First-principles data

When a surface Al atom (bonded to 3 O, and to N of the adsorbate; 0.3 Å above the adsorbate-free surface's top heavy atom; one of 3 alike) beside intact adsorbed Zr(NMe2)4 on clean α-Al₂O₃(0001) surface (surface coverage 0.73 nm⁻²) is calculated with HSE06 ΔSCF on r2SCAN+rVV10 geometries (remark: its lab check passed, but had no case like this), the ΔBE(Al 2p3/2) vs. the substrate peak is -0.59 eV.